{"compound": "V3Si2Ge4", "space_group": "No. 5", "method": "MACE-MPA-0 (machine-learned potential)", "formation energy [eV/atom]": -0.2}
{"compound": "NiSnSb", "space_group": "No. 216", "method": "GGA-PBEsol", "formation energy [eV/atom]": -0.1}
{"compound": "beta-lithium antimonide", "method": "PET-OMAD-S (machine-learned potential)", "formation energy [eV/atom]": -0.7}
{"compound": "In8As5Sb3", "space_group": "No. 160", "method": "optB88-vdW", "remark": "doubtful: it includes the strain energy of another functional's geometry", "formation energy [eV/atom]": -0.1}
{"compound": "HfTa2NbC4", "space_group": "Pmmm", "method": "DFT-LDA", "remark": "doubtful: it includes the strain energy of another functional's geometry", "formation energy [eV/atom]": -0.8}
{"compound": "SrZnSb", "space_group": "No. 12", "method": "GGA-PBEsol", "formation energy [eV/atom]": -0.6}
{"compound": "Pb2SnGeP4", "space_group": "I-4", "method": "GGA-PBEsol", "formation energy [eV/atom]": 0.1}
{"compound": "Cd3Mg2Te5", "space_group": "No. 160", "method": "optB88-vdW", "remark": "doubtful: it includes the strain energy of another functional's geometry", "formation energy [eV/atom]": -0.6}
{"compound": "Ag2SrCdCl6", "space_group": "No. 146", "method": "MACE-MPA-0 (machine-learned potential)", "formation energy [eV/atom]": -1.3}
{"compound": "CaHgF4", "space_group": "P4/mmm", "method": "BLYP", "formation energy [eV/atom]": -3.1}
{"compound": "W2Nb3C5", "space_group": "No. 187", "method": "GGA-PBEsol", "formation energy [eV/atom]": -0.2}
{"compound": "TaZrWMo", "space_group": "No. 99", "method": "DFT-LDA", "formation energy [eV/atom]": 0.0}